Calculated properties

Calculations on an F atom (bonded to Al of the surface) of reacted SF4 (split into FS (on Ru), F (on Al) and 2 × F (on Al and Ru)) on clean RuAl(110) (coverage 1.00 per nm²) with r²SCAN on r²SCAN+rVV10 geometries (remark: other products may be lower) yield a Bader atomic charge q(F) in the electronic ground state of -0.83 e, a Bader atomic charge q(F) in the core-hole final state, hole charge counted of -0.11 e and a gain in QTAIM electron population of the adsorbate due to the core hole (exaggerates the charge transfer) of 0.36.